Computed values

According to r2SCAN, molybdenum diffusion via vacancies in cubic TaC [Fm3̄m, #225] (occupying the Ta lattice site, associated with a missing Ta atom) has a Bader charge of Mo (at the transition state) of 1.26 e, a magnetic moment of Mo (at the transition state) of 0.0 μB, a relaxation volume (at the transition state) of 4.8 Å³, a shortest Mo-C distance (at the transition state) of 2.10 Å and a shortest Mo-Ta distance (at the transition state) of 2.64 Å.

At the BEEF-vdW on rev-vdW-DF2 geometries level, an ordered monolayer of the silanetriol C12H28O3Si (O-H* + R-Si(OH)3 → O-Si(OH)2R* + H2O, R = dodecyl) on α-cristobalite SiO2(101) with 4.9 single silanols per nm² (4.9 molecules per nm², 2 per cell) (remark: this kind of calculation missed its lab check; such changes were mostly too negative; the silanes aren't cross-linked) shows a change in work function on coating (the step in the vacuum level, with no band bending) of -0.10 eV.

According to RPBE//rev-vdW-DF2, Al(CH3)3Cl adsorbed on Al-terminated Al3Ti(110) (remark: the same calculation in rev-vdW-DF2 missed its lab check) has a formation energy (against Al(s), CH4(g), HCl(g) and H2(g)) of 0.96 eV.

According to dielectric-dependent range-separated hybrid r²SCAN, Ru on S's site in free-standing monolayer 2H-WS2 (remark: such values missed their lab check) has a transition level above valence band (+1/0) of 0.59 eV, a transition level below conduction band (+1/0) of 2.34 eV, a transition level relative to the vacuum level (+1/0) of -5.84 eV, a transition level above valence band (0/-1) of 2.49 eV, a transition level below conduction band (0/-1) of 0.44 eV and a transition level relative to the vacuum level (0/-1) of -3.94 eV.

According to PBEsol + a Boltzmann size-effect model, orthorhombic NbRh [Pmma, #51] (monocrystalline with (011) top facet, current flow in the plane of that facet and normal to [011̄], zero surface specularity) (remark: not checked against measurements; its bulk resistivity comes from a calculation that missed its lab check; the lattice has imaginary phonons at 295 K in one or more functionals) has a square-wire resistivity at 295 K (5 nm wide) of 72.1 μΩ cm, a square-wire resistivity at 295 K (10 nm wide) of 60.4 μΩ cm and a square-wire resistivity at 295 K (20 nm wide) of 54.6 μΩ cm.

According to r2SCAN, off-center substitutional O at the Pd site in cubic PdAl [P2₁3, #198] has a relaxation volume (216-site supercell) of 0.4 Å³, a distance from the defect atom to the nearest Al atom of 1.84 Å, a displacement of the O defect atom from the center of its site of 1.26 Å and a Bader charge of the O defect atom of -1.76 e.

According to r²SCAN+rVV10, one CO2 molecule in amorphous SiO₂ containing one OH for every six silicon atoms (simulated as Si₃₆O₇₅H₆) (saddle-point configuration at one amorphous cell's bottleneck, nearest atom 2.14 Å from the bottleneck center in the gas-free matrix, minimum penetrant–matrix distance O–H 1.83 Å) (remark: the glass is a bond-switching model; a lower path may be missing) has a harmonic wavenumber of the guest with the glass held still (highest mode) of 2420 cm-1, a harmonic wavenumber of the guest with the glass held still (2nd highest mode) of 1350 cm-1, a harmonic wavenumber of the guest with the glass held still (3rd highest mode) of 630 cm-1, a harmonic wavenumber of the guest with the glass held still (4th highest mode) of 620 cm-1, a harmonic wavenumber of the guest with the glass held still (5th highest mode) of 240 cm-1 and a harmonic wavenumber of the guest with the glass held still (6th highest mode) of 200 cm-1.

At the r2SCAN level, a defect pair of a substitutional indium dopant and a substitutional gold dopant in diamond cubic Si [Fd3̄m, #227] (net charge -2 e) (remark: such values missed their lab check; one k-point can split like atoms by about 0.3 eV; the frozen core may make Si's shifts 10 to 20% too large) shows an initial-state Si 2p binding-energy shift from the perfect crystal (mean over 3 atoms 4.6 Å from the defect's centre) of -0.51 eV and an initial-state Si 2p binding-energy shift from the perfect crystal (mean over 3 atoms 5.1 Å from the defect's centre) of -0.36 eV.

According to HSE06, an O vacancy with added 2 F near the interface of amorphous HfO2 on amorphous InGaZn4O7 (6.7 Å into the amorphous InGaZn4O7 from interface 1) (remark: one site in one model; a lower structure may be missing; a nearby site is lower; a lower state of another sort isn't counted; not checked against measurements) has a binding energy (positive if bound) relative to 2 separate atoms of interstitial F 6.1 Å into the amorphous InGaZn4O7 (Fermi level at the VBM of amorphous InGaZn4O7) of 1.16 eV, a binding energy (positive if bound) relative to 2 separate atoms of interstitial F 6.1 Å into the amorphous InGaZn4O7 (Fermi level at mid-gap of amorphous InGaZn4O7) of 1.16 eV and a binding energy (positive if bound) relative to 2 separate atoms of interstitial F 6.1 Å into the amorphous InGaZn4O7 (Fermi level at the CBM of amorphous InGaZn4O7) of 1.16 eV.

At the ωB97M-V without VV10//ωB97X-D3(BJ) level, gaseous ScCl2I (name: dichloroiodoscandium) (remark: not checked against measurements) shows a mean static electronic polarizability of 14.5 Å³.

According to rev-vdW-DF2, the reaction Ti(NH2)F4* → TiF4* + NH2* on N/Ti-terminated TiN(100) (remark: this method puts whole depositions too far uphill) has a reaction energy (each species adsorbed separately) of 0.50 eV.

According to r²SCAN+rVV10, the reaction Hf(NMe2)4 → C8H23HfN4* + H* (by C-H scission; Hf(NMe2)4 = tetrakis(dimethylamido)hafnium) at a full inhibitor layer of butanal (bound by butanal → C4H7O* + ½ H2; 4.0 per nm²) on bare W(110) surface (in-plane cell area 1.48 nm²) (remark: not checked against measurements; a product has no bond to the surface, and might desorb) has a reaction energy (from the separated reactants to the adsorbed products) of -0.09 eV.

At the PBEsol on HSE06 geometries level, a defect pair of a zinc monovacancy and an aluminum substitutional on zinc in B4 ZnO (charge 0, spin 1/2, about C1 symmetry, nucleus: Zn with 4 O at 1.94 to 2.00 Å, 2.0 Å from the atom with the most spin) (remark: the isotropic part lacks core polarization) shows an isotropic ⁶⁷Zn hyperfine coupling a of -13.9 MHz and an axial ⁶⁷Zn hyperfine coupling b (A∥ = a + 2b) of -2.15 MHz.

According to r2SCAN, an O atom (bonded to 3 In; 3.72 Å from the defect) at an O vacancy (charge +2; the missing O was bonded to 3 In; nearest metals In at 2.5 Å, In at 2.9 Å, In at 3.2 Å, In at 3.6 Å and In at 3.8 Å) in amorphous-phase In₂O₃ (remark: not checked against measurements; a learned potential made the glass; includes a lasting rearrangement of the glass; without the cell's charged background, about 0.2 eV higher per unit of positive charge; with the core hole its sign may differ) has an initial-state O 1s binding-energy shift (relative to its element's mean in the defect-free film) of 0.64 eV and an initial-state O 1s binding-energy shift (relative to the same atom without the defect) of -0.14 eV.

At the r²SCAN with half a core hole level, an O atom (neighbours Ga at 1.82 Å (which has 4 O), Ga at 1.86 Å (5 O), Zn at 2.07 Å (5 O)) in low-density amorphous InGaZnO₄ (5.53 g/cm³) (defect-free, melt-quenched sample 2, broadened by 1 eV, energy scale aligned to the experimental peak of ZnO) (remark: not checked against measurements; a learned potential made the glass) shows a peak cross-section of the O K-edge absorption (1st of 2 peaks) of 1.17 Mb and a peak cross-section of the O K-edge absorption (2nd of 2 peaks) of 0.61 Mb.

According to r²SCAN-D4//ωB97X-D3(BJ), the gas-phase EI fragmentation GeCl₃Br + e⁻ → [GeCl₂Br]⁺ + Cl + 2e⁻ (remark: not checked against measurements) has a thermochemical threshold energy at 0 K of 12.09 eV.

According to r2SCAN, a regular Si-Si bond with added 2 H near the interface of SiO2 on Si(001) (z = 0.2 Å into amorphous SiO₂, with z = 0 at interface 2) (remark: one site in one model; one charge is only metastable; the passivant doesn't stay bonded at the defect; the defect moves or rebonds away from this site; the same calculation in HSE06 missed its lab check) has a transition level above valence band of Si (+2/+1) of -0.29 eV and a transition level above valence band of Si (+1/0) of -1.50 eV.

At the r2SCAN level, wurtzite AlN co-doped with Mg (8.33% of cation sites) and Zr (8.33% of cation sites) (fully relaxed Al₄₀Mg₄Zr₄N₄₈ supercell, one special quasi-random structure) (remark: not checked against measurements) shows a lattice constant a of 3.178 Å and a lattice constant c of 5.013 Å.

At the LDA level, Y-doped monoclinic HfO₂ (P21/c) with Y on 12.5% of cation sites and charge-compensating vacancies on 3.12% of O sites (fully relaxed Hf₂₈Y₄O₆₂ supercell, one special quasi-random structure) (remark: not checked against measurements) shows a mean optical permittivity of 4.83.

According to rev-vdW-DF2 with spin-orbit coupling, an AbbA BccB-stacked parallel GaSe bilayer (sites labeled bottom to top, uppercase for anions, carriers induced equally by top and bottom gates, Fermi-Dirac occupations at 300 K, frozen geometry, potential in the vacuum above minus that below, each extrapolated to midway between the highest and lowest atoms) (remark: the same calculation in r2SCAN+rVV10 missed its lab check) has an electrostatic potential step with 3×10¹³ holes per cm² of -17.1 mV, an electrostatic potential step with 1×10¹³ holes per cm² of -21.7 mV, an electrostatic potential step with 0.3×10¹³ holes per cm² of -23.9 mV, an electrostatic potential step with no carriers of -24.9 mV, an electrostatic potential step with 0.3×10¹³ electrons per cm² of -24.7 mV and an electrostatic potential step with 1×10¹³ electrons per cm² of -23.9 mV.

At the HISS level, a C dangling bond (backed by three Si) with added H near the interface of nitrided SiO2 on the polar faces of 4H-SiC (1.0 Å into the 4H-SiC from interface 2, the C face, (000-1), of 4H-SiC against nitrided SiO2) (remark: one site in one model; a lower structure may be missing; the same calculation in HSE06 missed its lab check) shows a binding energy (positive if bound) relative to a free H atom (charge 0 before and after) of 4.34 eV, a binding energy (positive if bound) relative to a free H atom (Fermi level at the VBM of 4H-SiC) of 4.34 eV, a binding energy (positive if bound) relative to a free H atom (Fermi level at mid-gap of 4H-SiC) of 4.34 eV and a binding energy (positive if bound) relative to a free H atom (Fermi level at the CBM of 4H-SiC) of 2.80 eV.

At the r²SCAN + T-matrix and Boltzmann transport level, an indium substitutional on boron in c-BN (neutral defects at 1e20 cm⁻³) (remark: this method missed its lab check) shows a mean phonon-defect scattering rate from the force-constant change alone (3 THz) of 0.18 ns⁻¹, a mean phonon-defect scattering rate from the force-constant change alone (4 THz) of 0.61 ns⁻¹, a mean phonon-defect scattering rate from the force-constant change alone (6 THz) of 3.9 ns⁻¹, a mean phonon-defect scattering rate from the force-constant change alone (8 THz) of 19 ns⁻¹, a mean phonon-defect scattering rate from the force-constant change alone (12 THz) of 200 ns⁻¹ and a mean phonon-defect scattering rate from the force-constant change alone (16 THz) of 140 ns⁻¹.

At the CCSD(T)//ωB97X-D3(BJ) level, gaseous InMe(OH2) (name: aqua(methyl)indium) (remark: not checked against measurements) shows a vertical ionization energy of 7.16 eV, an adiabatic ionization energy of 6.84 eV, an adiabatic electron affinity (the anion is in loosely held pieces) of 0.22 eV and an anion vertical detachment energy (the anion is in loosely held pieces) of 0.45 eV.

At the ωB97M-V//ωB97X-D3(BJ) level, gaseous MoCl2(NCMe) (name: (acetonitrile)dichloromolybdenum) (remark: not checked against measurements; a ground state's spin is unsure) shows an adiabatic electron affinity of 1.80 eV and an anion vertical detachment energy of 2.45 eV.

At the transition-state theory with Eckart tunneling on ωB97M-V//ωB97X-D3(BJ) level, the gas-phase ligand exchange SiH2Cl2 + SiH2Cl2 → SiHCl3 + SiH3Cl (remark: not checked against measurements) shows a log10 of the rate constant in cm³ molecule⁻¹ s⁻¹ (100 °C, high-pressure limit) of -38.8, a log10 of the rate constant in cm³ molecule⁻¹ s⁻¹ (200 °C, high-pressure limit) of -33.6, a log10 of the rate constant in cm³ molecule⁻¹ s⁻¹ (300 °C, high-pressure limit) of -30.2 and a log10 of the rate constant in cm³ molecule⁻¹ s⁻¹ (400 °C, high-pressure limit) of -27.8.

According to ωB97M-V/SMD//B3LYP-D4, the first transition state in the aqueous cleavage of the Ge-N bond of Ge(OH)3-NHGeH3 (a cluster model of germanium oxynitride) by acid hydrolysis with H3O⁺ (3 further explicit waters, etchant at 1 mol/L, associative path; at this point: Ge-O forms) has a Ge-N Wiberg bond order (bond to the leaving group) of 0.62, an intrinsic atomic orbital charge on the central Ge of 1.74 e, an intrinsic atomic orbital charge on the leaving N of -0.86 e and a Ge-O Wiberg bond order (forming bond) of 0.08.

According to ωB97X-D3(BJ), the reactant-complex minimum on the gas-phase potential energy surface for Si(CH₃)₃(OCH₃) + Si(OH)(NH₂)₃ → Si(CH₃)₃(OSi(NH₂)₃) + CH₃OH (singlet; second reactant: a molecular model of a silanol on nitride; surface modeled: silicon nitride) has a H-O distance (bond that the reaction forms) of 1.85 Å and a H-O Mayer bond order (bond that the reaction forms) of 0.05.

At the transition-state theory on rev-vdW-DF2//r²SCAN+rVV10 level, the reaction N-HfCl(NH2)2* + NH3 → N-Hf(NH2)3* + HCl (co-reactant's ligand exchange; following N-H* + HfCl4 → N-HfCl3* + HCl and then N-HfCl3* + NH3 → N-HfCl2(NH2)* + HCl and then N-HfCl2(NH2)* + NH3 → N-HfCl(NH2)2* + HCl; the grafted Hf is bonded to one N and three NH2 of the surface) on NH₂/NH-terminated β-Si₃N₄(0001) (6.0 NH₂ nm⁻², 6.0 NH nm⁻²) (in-plane supercell area 1.50 nm²) (remark: r2SCAN+rVV10 missed its lab check on barriers; the products lie above the transition state) shows a log10 of the rate constant of crossing the barrier in s⁻¹ (from the adsorbed state, 300 °C) of 4.2 and a log10 of the rate constant of crossing the barrier in s⁻¹ (from the adsorbed state, 400 °C) of 5.3.

At the transition-state theory on HSE06-D3(BJ)//r²SCAN+rVV10 level, the reaction O-H* + AlMe2(OiPr) → O-AlMe(OiPr)* + CH4 (AlMe2(OiPr) = isopropoxodimethylaluminium) on amorphous Al₂O₃ with 7.2 OH/nm² (1.11 nm² supercell, gas pressure 10 Pa) (remark: r2SCAN+rVV10 missed its lab check on sticking probabilities; includes a surface proton's move; one patch of a glass that a learned potential made; the slab has a lower form; with estimated vibrations) shows a log10 of the rate constant of the reaction from the adsorbed state in s⁻¹ (250 °C) of 6.2.

According to rev-vdW-DF2//r²SCAN+rVV10, the reaction O-H* + Hf(NEtMe)4 → O-Hf(NEtMe)3* + HNEtMe (Hf(NEtMe)4 = tetrakis(ethylmethylamido)hafnium) at a full inhibitor layer of butanethiol (bound by BuSH + OH* → C4H9S* + H2O; 3.3 per nm²) on amorphous HfO₂ with 6.7 OH/nm² (in-plane cell area 1.19 nm²) (remark: not checked against measurements; a surface atom is drawn up, over an unknown barrier; one patch of a glass that a learned potential made; the separated products may be too high) has a reaction energy (from the separated reactants to the separated products) of -0.22 eV.

At the LAK on r²SCAN geometries level, an O atom (bonded to 3 In and 1 Ga; 2.91 Å from the defect) (the lower in coupling of 2 such) at an O vacancy holding one H (charge +1; as H on metal; the missing O was bonded to 3 In and 1 Ga; nearest metals In at 2.0 Å, In at 2.2 Å, In at 2.3 Å, Ga at 2.9 Å and In at 3.7 Å) in amorphous InGaO_x (In/Ga = 3/1) (remark: such values missed their lab check; a learned potential made the glass) shows a quadrupole coupling C_Q of ¹⁷O of 2.45 MHz.

According to HISS, an O vacancy near the interface of amorphous HfO2 on amorphous InGa3Zn2O8 (1.4 Å into the amorphous InGa3Zn2O8 from interface 1, at a site bonded to 2 Ga + 1 Hf, Fermi level at the VBM of amorphous InGa3Zn2O8, against O2 molecules) (remark: one site in one model; includes a wider rearrangement of the stack; not converged with the cell's size; a lower structure may be missing; not checked against measurements) has a formation energy (charge +2) of -4.78 eV.